Calculated properties

fluorite-type CrH2 / DFT (PBEsol) (remark: not the ground state) / formation energy 0.0 eV per atom